Relaxed structures from a DFT study of interstitial H near the interface of orthorhombic HfO2(100) on amorphous Al2O3

They can include metastable forms and reference structures, such as a clean host or a free molecule. Learned potentials proposed many of the starting structures, and made any amorphous part.

A periodic cell (Al54HHf50O181, net moment 1 μB), relaxed in r2SCAN:
286
Lattice="11.2608 0 0 0.0512 11.2991 0 0 0 24.4026" pbc="T T T"
O 7.089 3.951 0.014
O 6.175 1.591 0.081
O 3.604 8.162 0.103
O 7.461 8.702 0.135
O 4.496 10.745 0.093
O 1.378 3.413 0.151
O 4.668 4.472 0.229
O 8.581 6.113 0.166
O 10.045 10.061 0.367
O 8.973 2.192 0.52
O 11.083 6.469 0.524
O 1.822 10.966 0.533
Hf 6.413 11.059 0.929
Hf 4.123 6.379 1.043
Hf 1.898 1.673 1.118
Hf 8.819 4.248 1.136
Hf 11.048 8.341 1.205
Hf 5.52 3.033 1.45
Hf 1.061 5.072 1.401
Hf 9.848 0.631 1.547
Hf 7.514 7.205 1.506
Hf 3.255 9.708 1.452
O 3.761 1.807 1.816
O 1.54 8.559 2.044
O 8.152 10.907 1.972
O 10.591 4.042 2.078
O 5.897 6.153 2.224
O 9.425 7.912 2.411
O 0.438 1.153 2.492
O 7.295 3.413 2.542
O 2.795 5.63 2.504
O 5.1 10.182 2.462
O 6.05 1.211 2.678
O 3.867 7.966 2.697
O 1.623 3.384 2.753
O 8.335 5.657 2.795
O 10.565 10.231 2.827
O 0.389 6.363 3.12
O 7.096 8.513 3.126
O 2.666 10.867 3.147
O 9.379 1.755 3.233
O 4.877 3.922 3.222
Hf 4.344 0.641 3.709
Hf 2.101 7.429 3.733
Hf 8.795 9.643 3.686
Hf 11.106 2.895 3.766
Hf 6.571 5.116 3.846
Hf 7.531 1.838 4.069
Hf 3.058 4.058 4.084
Hf 9.853 6.355 4.07
Hf 5.318 8.637 4.075
Hf 0.815 10.871 4.095
O 3.155 2.003 4.616
O 0.923 8.82 4.624
O 7.689 11.069 4.62
O 9.951 4.323 4.666
O 5.416 6.582 4.7
O 0.15 1.304 5.129
O 2.385 5.827 5.085
O 9.179 8.097 5.087
O 4.681 10.373 5.119
O 6.905 3.541 5.175
O 5.774 1.307 5.341
O 3.501 8.128 5.301
O 1.295 3.552 5.375
O 8.023 5.827 5.391
O 10.319 10.35 5.388
O 8.787 2.028 5.837
O 4.304 4.292 5.825
O 11.055 6.556 5.827
O 6.585 8.826 5.811
O 2.057 11.048 5.853
Hf 4.072 6.369 6.276
Hf 1.935 1.8 6.395
Hf 8.706 4.074 6.394
Hf 10.99 8.635 6.385
Hf 6.495 10.874 6.376
Hf 9.949 0.614 6.725
Hf 5.468 2.873 6.732
Hf 0.93 5.124 6.723
Hf 7.801 7.45 6.694
Hf 3.262 9.681 6.746
O 3.764 1.702 7.283
O 10.519 3.97 7.308
O 5.975 6.266 7.256
O 1.558 8.505 7.253
O 8.295 10.753 7.29
O 2.722 5.646 7.671
O 9.538 7.931 7.745
O 0.467 1.139 7.75
O 7.253 3.411 7.758
O 5.081 10.168 7.8
O 3.934 7.905 7.927
O 6.131 1.151 7.999
O 1.625 3.375 8.007
O 8.387 5.67 7.976
O 10.655 10.177 7.981
H 5.562 6.639 8.081
O 7.169 8.458 8.442
O 9.368 1.734 8.482
O 4.919 3.981 8.466
O 0.398 6.242 8.467
O 2.73 10.719 8.5
Hf 4.382 0.593 9.031
Hf 11.087 2.827 9.033
Hf 2.135 7.376 8.973
Hf 8.882 9.66 9.047
Hf 6.682 5.029 9.075
Hf 3.114 4.013 9.325
Hf 7.592 1.783 9.434
Hf 9.861 6.325 9.355
Hf 5.389 8.635 9.414
Hf 0.857 10.838 9.372
O 5.418 6.527 9.711
O 3.317 2.037 9.941
O 0.957 8.737 9.904
O 7.69 11.065 9.937
O 9.987 4.293 9.975
O 2.461 5.737 10.206
O 11.22 1.225 10.421
O 6.963 3.534 10.372
O 9.257 8.051 10.386
O 4.71 10.341 10.514
O 1.296 3.468 10.636
O 8.034 5.812 10.555
O 3.555 8.047 10.601
O 10.269 10.334 10.595
O 5.756 1.309 10.687
O 6.722 8.847 11.013
O 8.747 1.983 11.211
O 4.376 4.272 11.187
O 11.066 6.546 11.186
O 2.037 10.822 11.234
Hf 1.841 1.543 11.387
Hf 4.085 6.274 11.586
Hf 11.033 8.688 11.619
Hf 8.598 4.103 11.677
Hf 6.516 10.825 11.705
Hf 0.816 5.002 11.886
Hf 7.854 7.372 11.943
Hf 10.007 0.615 12.143
Hf 3.381 9.516 12.096
Hf 5.299 2.727 12.165
O 5.893 6.771 12.303
O 10.419 4.056 12.627
O 3.401 1.933 12.661
O 2.386 5.881 12.701
O 8.388 10.605 12.66
O 1.501 8.471 12.762
O 0.424 1.598 12.935
O 7.054 3.408 12.965
O 8.328 5.674 13.093
O 9.65 8.038 13.091
O 11.049 10.277 13.086
O 6.113 0.939 13.189
O 5.211 9.786 13.179
O 3.814 7.68 13.377
O 7.368 8.194 13.822
O 9.382 1.948 13.896
Al 10.942 2.922 13.932
O 1.369 3.852 13.863
Al 5.61 7.743 13.864
O 2.859 10.395 13.884
Al 2.11 7.125 14.012
Al 8.655 9.466 14.042
Al 2.865 2.824 14.095
O 4.39 3.734 14.081
Al 1.185 9.877 14.161
Al 7.868 2.704 14.343
O 0.324 6.321 14.414
Al 7.658 5.706 14.724
Al 10.148 7.308 14.698
Al 6.374 0.33 14.808
O 5.903 6.033 14.759
Al 4.205 9.914 14.981
Al 4.459 5.1 15.153
O 7.761 10.513 15.231
O 2.76 5.785 15.325
O 1.579 8.382 15.261
O 8.054 4.112 15.415
Al 0.981 4.921 15.369
O 10 9.001 15.373
O 6.942 1.812 15.493
O 2.333 2.09 15.506
O 5.234 8.472 15.46
O 10.777 3.832 15.566
O 0.761 10.937 15.604
O 8.903 6.559 15.715
O 5.05 11.284 15.784
Al 1.655 0.894 16.475
O 3.216 9.918 16.5
Al 9.346 3.966 16.636
Al 10.969 9.918 16.558
O 4.433 4.83 16.913
Al 2.206 8.608 16.915
Al 8.174 10.26 16.928
Al 6.086 8.103 16.966
Al 7.289 1.98 17.18
O 1.164 5.212 17.192
O 9.038 2.313 17.263
O 7.824 8.587 17.294
Al 2.923 5.638 17.429
O 6.623 6.419 17.391
O 9.774 10.852 17.428
Al 4.329 10.967 17.462
Al 8.531 6.854 17.626
O 7.26 0.287 17.736
O 0.47 1.394 17.717
O 3.099 7.358 17.733
O 2.795 0.666 17.83
O 0.725 9.147 17.789
Al 5.913 4.831 17.886
O 5.328 9.386 17.884
O 6.412 3.183 17.961
O 8.955 5.055 17.973
Al 10.074 1.193 18.185
O 10.29 7.139 18.226
Al 0.219 5.838 18.565
O 5.028 0.25 19.012
Al 1.641 1.108 19.138
O 3.102 5.341 19.26
Al 0.042 8.32 19.278
Al 6.879 0.097 19.452
O 1.214 6.988 19.463
O 5.816 4.951 19.648
Al 4.976 9.233 19.573
O 10.143 2.109 19.75
O 1.655 2.858 19.711
O 7.944 6.799 19.701
Al 3.053 7.233 19.717
O 10.804 4.741 19.767
O 4.966 7.488 19.839
O 3.197 9.197 19.803
Al 8.996 5.135 19.938
O 0.524 11.161 19.94
O 8.726 0.172 20.015
O 9.783 8.88 20.118
Al 3.035 3.885 20.206
O 4.421 2.83 20.271
O 8.078 3.695 20.301
Al 6.269 6.463 20.319
O 6.416 9.964 20.341
Al 4.425 1.085 20.427
O 6.763 1.618 20.357
Al 0.069 3.202 20.389
Al 6.234 3.373 20.4
O 2.739 0.578 20.5
Al 8.554 1.971 20.622
Al 10.213 10.565 20.64
Al 2.042 10.229 20.721
O 0.815 8.927 20.955
Al 8.858 7.684 21.12
O 9.268 5.984 21.56
O 3.025 7.164 21.776
O 2.513 4.291 21.907
O 4.988 0.315 21.951
O 7.715 8.698 22.044
O 0.203 2.76 22.099
O 6.38 6.256 22.058
Al 6.31 10.272 22.085
O 6.154 3.523 22.232
O 8.685 2.069 22.396
O 0.462 6.335 22.425
Al 0.278 8.093 22.391
O 2.762 10.088 22.402
O 10.263 10.56 22.391
O 5.269 8.884 22.539
Al 2.125 5.893 22.617
Al 3.569 8.538 22.779
Al 1.782 2.985 22.886
O 9.831 7.978 22.9
Al 3.637 0.158 23.097
Al 6.551 7.77 23.102
Al 7.2 2.494 23.319
Al 10.013 6.001 23.28
O 2.728 1.617 23.393
Al 10.136 2.478 23.41
Al 6.008 4.975 23.371
Al 8.817 9.573 23.387
O 7.411 10.862 23.373
O 9.998 4.23 23.772
O 0.823 8.919 23.814
Al 0.272 10.664 23.787
O 11.124 1.117 24.214
O 2.417 5.834 24.346
O 5.883 6.671 24.316

A periodic cell (Al54HHf50O181, charge -1), relaxed in r2SCAN:
286
Lattice="11.2608 0 0 0.0512 11.2991 0 0 0 24.4026" pbc="T T T"
O 7.087 3.949 0.029
O 6.167 1.587 0.083
O 3.609 8.149 0.109
O 7.476 8.68 0.123
O 4.493 10.73 0.091
O 1.38 3.406 0.151
O 4.667 4.465 0.232
O 8.583 6.1 0.155
O 10.053 10.048 0.364
O 8.952 2.173 0.498
O 11.084 6.458 0.52
O 1.822 10.957 0.528
Hf 6.401 11.058 0.945
Hf 1.897 1.667 1.124
Hf 8.822 4.236 1.137
Hf 4.123 6.367 1.056
Hf 11.059 8.329 1.217
Hf 1.065 5.064 1.415
Hf 9.844 0.615 1.545
Hf 5.514 3.022 1.461
Hf 7.513 7.188 1.504
Hf 3.249 9.69 1.463
O 3.764 1.795 1.804
O 8.151 10.889 1.958
O 10.597 4.016 2.066
O 1.546 8.537 2.058
O 5.897 6.133 2.224
O 9.422 7.891 2.396
O 0.436 1.136 2.483
O 7.298 3.388 2.541
O 2.805 5.61 2.508
O 5.096 10.158 2.451
O 6.049 1.188 2.666
O 3.857 7.947 2.718
O 1.633 3.375 2.756
O 8.336 5.635 2.772
O 10.56 10.207 2.822
O 0.394 6.343 3.117
O 7.088 8.484 3.125
O 2.66 10.857 3.136
O 9.38 1.738 3.22
O 4.882 3.9 3.247
Hf 4.346 0.607 3.708
Hf 8.793 9.604 3.692
Hf 11.111 2.882 3.768
Hf 2.117 7.384 3.78
Hf 6.575 5.098 3.853
Hf 7.539 1.809 4.063
Hf 3.062 4.052 4.114
Hf 9.841 6.334 4.066
Hf 5.311 8.579 4.099
Hf 0.813 10.837 4.093
O 3.161 1.982 4.598
O 0.932 8.791 4.632
O 7.696 11.03 4.609
O 9.961 4.306 4.663
O 5.386 6.523 4.706
O 0.147 1.277 5.11
O 2.399 5.79 5.095
O 9.167 8.069 5.073
O 4.667 10.329 5.095
O 6.901 3.508 5.164
O 5.785 1.24 5.304
O 1.288 3.52 5.356
O 8.039 5.8 5.353
O 3.527 8.069 5.372
O 10.322 10.324 5.388
O 8.781 2.006 5.824
O 11.049 6.55 5.804
O 6.558 8.765 5.82
O 2.048 11.011 5.834
O 4.272 4.226 5.925
Hf 1.935 1.767 6.374
Hf 8.668 4.075 6.421
Hf 4.171 6.317 6.429
Hf 10.948 8.599 6.38
Hf 6.492 10.813 6.375
Hf 9.938 0.609 6.708
Hf 5.48 2.767 6.695
Hf 0.894 5.102 6.687
Hf 7.72 7.349 6.75
Hf 3.243 9.648 6.741
O 3.767 1.537 7.19
O 10.508 3.926 7.284
O 6.021 6.16 7.262
O 1.516 8.524 7.272
O 8.312 10.733 7.259
O 2.612 5.651 7.643
O 0.474 1.092 7.719
O 7.24 3.369 7.748
O 9.491 7.91 7.738
O 5.031 10.147 7.769
O 6.187 1.05 7.945
O 1.628 3.346 7.982
O 8.371 5.626 7.972
O 3.895 7.874 8.003
O 10.632 10.143 7.992
O 0.339 6.241 8.446
O 7.16 8.527 8.437
O 9.384 1.723 8.479
O 2.698 10.717 8.514
O 4.942 3.422 8.568
H 4.392 5.437 8.916
Hf 4.387 0.614 8.987
Hf 11.091 2.841 9.015
Hf 6.288 5.043 9.032
Hf 2.08 7.346 8.975
Hf 8.835 9.68 9.041
Hf 3.123 4.044 9.294
Hf 9.783 6.334 9.327
Hf 0.835 10.774 9.287
Hf 7.567 1.859 9.382
Hf 5.387 8.608 9.404
O 3.144 1.927 9.873
O 0.926 8.761 9.898
O 7.694 11.121 9.932
O 10.034 4.304 9.966
O 5.628 6.714 9.982
O 2.389 5.755 10.247
O 0.179 1.203 10.293
O 6.953 3.567 10.393
O 9.239 8.09 10.379
O 4.718 10.355 10.499
O 5.726 1.35 10.645
O 8.063 5.822 10.562
O 3.516 8.062 10.633
O 10.267 10.389 10.593
O 1.332 3.483 10.662
O 4.402 4.303 11.149
O 6.733 8.915 11.06
O 8.829 2.016 11.15
O 11.059 6.593 11.183
O 2.073 10.886 11.185
Hf 1.893 1.578 11.471
Hf 8.623 4.157 11.634
Hf 4.099 6.319 11.592
Hf 11.003 8.709 11.613
Hf 6.511 10.869 11.668
Hf 0.839 5.062 11.848
Hf 7.807 7.371 11.912
Hf 9.988 0.628 12.125
Hf 5.39 2.786 12.117
Hf 3.394 9.558 12.08
O 5.882 6.75 12.413
O 10.447 4.102 12.614
O 3.444 2.012 12.663
O 2.401 5.912 12.723
O 8.399 10.672 12.667
O 1.489 8.513 12.756
O 0.422 1.635 12.901
O 7.107 3.444 12.96
O 8.353 5.708 13.105
O 9.629 8.075 13.081
O 11.046 10.316 13.081
O 6.136 1 13.159
O 5.197 9.872 13.193
O 3.817 7.742 13.399
O 7.361 8.229 13.824
O 9.409 1.969 13.887
Al 10.953 2.969 13.909
O 1.396 3.866 13.888
Al 5.62 7.754 13.911
O 2.843 10.446 13.865
Al 2.112 7.168 14.008
Al 8.645 9.49 14.024
Al 2.921 2.885 14.121
O 4.431 3.802 14.088
Al 1.181 9.9 14.147
Al 7.898 2.725 14.336
O 0.325 6.36 14.422
Al 7.672 5.722 14.723
Al 10.129 7.327 14.679
Al 6.374 0.353 14.773
O 5.927 6.074 14.838
Al 4.205 9.956 14.954
Al 4.473 5.146 15.178
O 7.76 10.537 15.221
O 2.768 5.822 15.342
O 1.585 8.417 15.26
O 8.066 4.128 15.414
Al 0.984 4.958 15.363
O 9.998 9.021 15.365
O 6.965 1.823 15.473
O 2.398 2.068 15.489
O 5.236 8.517 15.476
O 10.783 3.863 15.559
O 0.761 10.958 15.598
O 8.903 6.579 15.726
O 5.009 0.017 15.774
Al 1.68 0.9 16.464
Al 10.975 9.929 16.547
O 3.222 9.951 16.485
Al 9.355 3.989 16.632
O 4.43 4.853 16.933
Al 2.219 8.636 16.911
Al 8.182 10.281 16.913
Al 6.091 8.126 16.973
Al 7.3 1.995 17.161
O 9.05 2.331 17.249
O 1.165 5.228 17.194
O 7.828 8.611 17.297
Al 2.92 5.663 17.434
O 6.623 6.447 17.429
O 9.784 10.87 17.419
Al 4.345 10.988 17.454
Al 8.533 6.873 17.632
O 7.272 0.305 17.733
O 0.489 1.413 17.704
O 3.099 7.383 17.74
O 2.805 0.677 17.832
O 0.731 9.163 17.785
O 6.423 3.205 17.927
Al 5.918 4.847 17.894
O 5.325 9.403 17.893
O 8.963 5.071 17.975
Al 10.091 1.213 18.161
O 10.293 7.155 18.227
Al 0.216 5.85 18.566
O 5.038 0.28 19.003
Al 1.649 1.114 19.135
O 3.1 5.354 19.267
Al 0.046 8.335 19.275
Al 6.88 0.108 19.448
O 1.213 6.998 19.464
Al 4.976 9.235 19.58
O 10.145 2.11 19.736
O 1.661 2.865 19.709
O 5.824 4.95 19.658
O 7.953 6.806 19.709
Al 3.051 7.243 19.728
O 10.809 4.744 19.764
O 4.968 7.491 19.846
O 3.199 9.202 19.809
Al 9 5.14 19.941
O 0.528 11.169 19.936
O 8.719 0.172 20.029
O 9.787 8.888 20.117
Al 3.037 3.895 20.21
O 4.424 2.841 20.285
O 8.085 3.699 20.299
Al 6.277 6.468 20.323
O 6.409 9.977 20.339
Al 4.432 1.093 20.43
O 6.764 1.63 20.351
Al 0.072 3.202 20.385
Al 6.24 3.381 20.429
O 2.745 0.582 20.497
Al 8.556 1.972 20.617
Al 10.213 10.573 20.641
Al 2.045 10.236 20.726
O 0.82 8.933 20.956
Al 8.871 7.687 21.129
O 9.274 5.981 21.561
O 3.023 7.167 21.781
O 2.513 4.293 21.91
O 4.99 0.314 21.951
O 7.712 8.699 22.036
O 0.208 2.754 22.092
O 6.383 6.25 22.06
Al 6.314 10.27 22.089
O 6.174 3.517 22.25
O 8.694 2.065 22.387
O 0.465 6.332 22.422
Al 0.283 8.091 22.389
O 2.766 10.088 22.403
O 10.274 10.562 22.391
O 5.272 8.88 22.538
Al 2.127 5.893 22.626
Al 3.572 8.539 22.789
Al 1.784 2.982 22.889
O 9.833 7.98 22.882
Al 3.641 0.156 23.103
Al 6.556 7.765 23.104
Al 7.227 2.484 23.35
Al 10.017 5.991 23.285
O 2.729 1.613 23.386
Al 10.14 2.467 23.405
Al 6.013 4.969 23.383
Al 8.817 9.568 23.393
O 7.414 10.856 23.377
O 10 4.217 23.766
O 0.829 8.907 23.815
Al 0.279 10.655 23.792
O 11.123 1.112 24.213
O 5.883 6.665 24.317
O 2.417 5.828 24.351

A periodic cell (Al54HHf50O181, charge -1), relaxed in r2SCAN:
286
Lattice="11.2608 0 0 0.0512 11.2991 0 0 0 24.4026" pbc="T T T"
O 6.164 1.613 0.096
O 7.09 3.972 0.055
O 8.601 6.095 0.134
O 3.616 8.17 0.12
O 7.504 8.667 0.081
O 4.496 10.739 0.092
O 1.397 3.418 0.164
O 4.668 4.482 0.233
O 10.065 10.054 0.378
O 8.924 2.184 0.473
O 11.101 6.463 0.511
O 1.827 10.973 0.531
Hf 6.394 11.1 0.959
Hf 1.902 1.679 1.141
Hf 8.845 4.252 1.132
Hf 4.143 6.391 1.062
Hf 11.061 8.326 1.221
Hf 1.091 5.081 1.422
Hf 5.522 3.057 1.472
Hf 7.535 7.203 1.478
Hf 3.25 9.72 1.475
Hf 9.83 0.618 1.569
O 3.77 1.817 1.823
O 8.133 10.917 1.944
O 10.615 4.053 2.073
O 1.547 8.585 2.076
O 5.908 6.153 2.231
O 9.407 7.919 2.335
O 0.438 1.145 2.489
O 2.827 5.637 2.523
O 5.088 10.217 2.471
O 7.31 3.435 2.551
O 6.055 1.24 2.691
O 3.888 7.979 2.721
O 1.642 3.394 2.766
O 8.36 5.661 2.762
O 10.494 10.258 2.888
O 7.059 8.544 3.014
O 0.428 6.382 3.099
O 9.382 1.804 3.2
O 2.663 10.891 3.152
O 4.9 3.942 3.251
Hf 4.346 0.658 3.72
Hf 8.708 9.605 3.746
Hf 11.123 2.891 3.769
Hf 6.625 5.13 3.845
Hf 2.136 7.427 3.787
Hf 7.554 1.896 4.081
Hf 3.082 4.088 4.126
Hf 9.888 6.328 4.054
Hf 5.34 8.651 4.09
Hf 0.796 10.84 4.108
O 3.154 2.012 4.616
O 7.762 11.201 4.602
O 9.959 4.292 4.668
O 0.965 8.825 4.652
O 5.575 6.644 4.754
O 9.345 8.069 4.945
O 0.153 1.295 5.117
O 2.449 5.844 5.133
O 4.725 10.369 5.119
O 6.92 3.58 5.209
O 5.775 1.346 5.343
O 3.542 8.121 5.327
O 1.305 3.553 5.383
O 8.105 5.844 5.353
O 6.955 9.016 5.546
O 10.335 10.34 5.452
O 8.809 2.059 5.849
O 11.107 6.508 5.81
O 2.09 11.054 5.844
O 4.287 4.27 5.857
Hf 6.511 10.918 6.336
Hf 1.949 1.786 6.383
Hf 8.711 4.111 6.421
Hf 4.248 6.398 6.435
Hf 10.904 8.564 6.379
Hf 9.937 0.625 6.713
Hf 0.99 5.12 6.723
Hf 7.386 7.328 6.676
H 5.536 7.857 6.743
Hf 3.222 9.641 6.739
Hf 5.482 2.905 6.758
O 6.05 5.788 7.213
O 3.768 1.682 7.273
O 10.537 3.96 7.309
O 1.49 8.525 7.285
O 8.281 10.812 7.317
O 0.473 1.098 7.725
O 2.758 5.625 7.733
O 9.419 7.906 7.699
O 5.056 10.143 7.75
O 7.293 3.335 7.812
O 6.125 1.122 7.998
O 1.612 3.355 8.029
O 8.38 5.622 7.994
O 10.608 10.133 8.013
O 3.778 7.926 8.052
O 9.397 1.718 8.514
O 0.361 6.241 8.452
O 7.121 8.434 8.453
O 2.691 10.739 8.504
O 4.894 3.828 8.566
Hf 4.374 0.569 8.999
Hf 11.066 2.843 9.03
Hf 2.06 7.34 9.013
Hf 8.82 9.636 9.003
Hf 6.594 5.05 9.054
Hf 9.799 6.361 9.296
Hf 0.815 10.767 9.278
Hf 7.578 1.8 9.4
Hf 3.074 3.981 9.356
Hf 5.328 8.539 9.365
O 5.329 6.476 9.777
O 3.161 1.923 9.905
O 0.919 8.762 9.918
O 7.673 11.068 9.945
O 10.006 4.318 9.984
O 0.179 1.18 10.301
O 2.399 5.701 10.25
O 6.942 3.512 10.414
O 9.238 8.073 10.386
O 8.011 5.824 10.542
O 4.702 10.289 10.476
O 10.254 10.37 10.597
O 5.7 1.298 10.666
O 1.293 3.447 10.7
O 3.494 8.013 10.663
O 6.688 8.816 11.009
O 8.837 1.998 11.172
O 4.321 4.22 11.22
O 11.057 6.578 11.179
O 2.078 10.861 11.188
Hf 1.88 1.54 11.496
Hf 8.608 4.127 11.646
Hf 4.075 6.248 11.604
Hf 10.998 8.699 11.621
Hf 6.487 10.794 11.659
Hf 0.801 5.031 11.874
Hf 7.831 7.371 11.934
Hf 9.978 0.591 12.127
Hf 5.364 2.728 12.147
Hf 3.376 9.509 12.084
O 5.878 6.743 12.337
O 10.414 4.067 12.645
O 3.425 1.946 12.707
O 2.362 5.887 12.726
O 8.387 10.611 12.651
O 1.481 8.488 12.768
O 0.412 1.598 12.914
O 7.098 3.394 12.971
O 8.324 5.678 13.09
O 9.634 8.042 13.098
O 11.04 10.289 13.092
O 6.121 0.926 13.155
O 5.186 9.79 13.17
O 3.806 7.681 13.411
O 7.352 8.209 13.809
O 9.406 1.919 13.908
Al 10.945 2.926 13.931
O 1.378 3.839 13.881
Al 5.605 7.731 13.88
O 2.844 10.406 13.873
Al 2.103 7.133 14.022
Al 8.646 9.464 14.033
Al 2.902 2.857 14.139
O 4.419 3.757 14.111
Al 1.179 9.874 14.16
Al 7.908 2.699 14.346
O 0.317 6.324 14.435
Al 7.67 5.691 14.726
Al 10.139 7.309 14.703
Al 6.375 0.327 14.781
O 5.92 6.04 14.795
Al 4.2 9.919 14.964
Al 4.468 5.12 15.179
O 7.757 10.509 15.219
O 2.76 5.788 15.341
O 1.574 8.388 15.27
O 8.085 4.103 15.418
Al 0.981 4.921 15.376
O 9.999 9.002 15.371
O 6.96 1.802 15.469
O 2.344 2.083 15.521
O 5.24 8.483 15.467
O 10.787 3.819 15.578
O 0.758 10.94 15.6
O 8.891 6.567 15.718
O 5.051 11.291 15.765
Al 1.641 0.896 16.484
O 3.223 9.924 16.491
Al 10.97 9.918 16.555
Al 9.362 3.944 16.659
O 4.428 4.844 16.936
Al 2.213 8.618 16.92
Al 8.174 10.257 16.915
Al 6.082 8.107 16.975
Al 7.294 1.975 17.158
O 1.165 5.214 17.202
O 9.041 2.295 17.287
O 7.82 8.588 17.295
Al 2.919 5.649 17.443
O 6.621 6.424 17.417
O 9.771 10.84 17.418
Al 4.333 10.978 17.454
Al 8.531 6.856 17.634
O 7.251 0.282 17.713
O 0.453 1.379 17.731
O 3.105 7.369 17.739
O 2.786 0.66 17.83
O 0.733 9.161 17.79
O 6.418 3.193 17.904
Al 5.913 4.83 17.899
O 5.326 9.397 17.893
O 8.982 5.058 17.975
Al 10.055 1.159 18.238
O 10.295 7.154 18.221
Al 0.218 5.851 18.566
O 5.034 0.294 18.993
Al 1.639 1.113 19.141
O 3.109 5.353 19.275
Al 0.048 8.334 19.277
Al 6.875 0.12 19.43
O 1.22 7.001 19.458
Al 4.989 9.229 19.584
O 1.677 2.869 19.707
O 5.827 4.936 19.663
O 7.962 6.799 19.699
Al 3.058 7.241 19.733
O 10.168 2.144 19.764
O 10.823 4.759 19.778
O 4.981 7.485 19.841
O 3.21 9.2 19.811
O 8.773 0.205 19.937
Al 9.013 5.143 19.945
O 0.527 11.168 19.946
O 9.788 8.894 20.111
Al 3.052 3.894 20.22
O 6.79 1.628 20.347
O 4.438 2.839 20.308
O 8.085 3.712 20.301
Al 6.287 6.457 20.32
O 6.419 9.995 20.333
Al 4.426 1.089 20.43
Al 0.098 3.223 20.402
O 2.742 0.582 20.495
Al 6.251 3.378 20.464
Al 8.574 1.996 20.613
Al 10.221 10.571 20.645
Al 2.052 10.233 20.729
O 0.821 8.934 20.955
Al 8.879 7.692 21.13
O 9.282 5.987 21.559
O 3.032 7.176 21.784
O 4.989 0.316 21.947
O 2.529 4.301 21.917
O 7.716 8.71 22.014
O 0.237 2.761 22.104
O 6.393 6.248 22.056
Al 6.318 10.279 22.09
O 6.209 3.51 22.275
O 8.716 2.064 22.378
O 0.478 6.337 22.419
Al 0.292 8.095 22.393
O 2.771 10.093 22.403
O 10.261 10.575 22.395
O 5.277 8.883 22.527
Al 2.14 5.902 22.633
Al 3.58 8.548 22.799
Al 1.806 2.995 22.905
O 9.84 7.988 22.87
Al 3.644 0.162 23.106
Al 6.566 7.769 23.089
Al 10.031 5.993 23.28
O 2.743 1.622 23.396
Al 7.283 2.489 23.399
Al 10.157 2.467 23.401
Al 6.023 4.972 23.39
Al 8.819 9.575 23.396
O 7.412 10.867 23.38
O 10.016 4.216 23.761
O 0.834 8.92 23.814
Al 0.276 10.666 23.806
O 11.118 1.122 24.229
O 5.89 6.675 24.31
O 2.432 5.846 24.358
